We ran r2SCAN+rVV10 on BiCrBPTe6 (R3) and found that its formation energy is -0.19 eV per atom.